Calculated properties

Task: estimate the GGA-PBE result for a 2D sheet of GeSb2Se4 (remark: doubtful).
Answer: ionization energy 5.70 eV